Calculations on the reaction Ru(C6H6)(chd)* → Ru(chd)* + C6H6* on Ru(0001) precovered with 7.5 NH per nm² (1.59 nm² cell, chd: 1,3-cyclohexadiene) with harmonic transition-state theory on RPBE//rev-vdW-DF2 (remark: the path may rise further; only an estimate, as no saddle converged; may be too fast, as any rise to the separated fragments isn't counted; the reactant is unbound in this method, so this means little) yield a base-10 logarithm of the forward reaction rate constant in s⁻¹ at 200 °C of -9.0, a base-10 logarithm of the forward reaction rate constant in s⁻¹ at 300 °C of -5.2 and a base-10 logarithm of the forward reaction rate constant in s⁻¹ at 400 °C of -2.6.